Within DFT-r2SCAN, TiCu2Ga3 in No. 65 is found to have a V/N of 14.0 Å3/atom.